DFT results

- Bi3Mn2SbSeS7 (space group Cm): r2SCAN+rVV10, with PBEsol+U's ε∞ highest vibration at Γ, with the longitudinal shift 301 cm⁻¹
- Gd2Si2O7 (space group Pnma): r2SCAN, with HSE06's ε∞ highest vibration at Γ, with the longitudinal shift 1070 cm⁻¹